Simulation summary

RPBE gives interfacial diffusion of Cu along the Ti-terminated Rh(111)–TiN(111) coincidence boundary (surface cell ratio 16:13, misorientation 13.9°, ε1 = -0.4% and ε2 = -0.4% in TiN) (remark: the same calculation in r2SCAN missed its lab check; an idealized interface; metastable, as the host can rebuild around the defect) a Q ∥ [-101] (incl. any defect formation) of 3.05 eV, a Q ∥ [1-21] (incl. any defect formation) of 3.05 eV, an activation energy in the easiest direction minus the bulk value of -0.16 eV and an activation energy of the triple product sδD_gb minus that of bulk diffusion (easiest direction) of -0.34 eV.

RPBE gives Ti migration along the Σ9 (221)[1-10] symmetrical tilt grain boundary in fcc Ir (remark: the same calculation in r2SCAN missed its lab check) a Q ∥ [1-10] (incl. any defect formation) of 2.76 eV, a Q ∥ [11-4] (incl. any defect formation) of 3.25 eV, an activation energy in the easiest direction minus the bulk value of -1.39 eV and an activation energy of the triple product sδD_gb minus that of bulk diffusion (easiest direction) of -1.60 eV.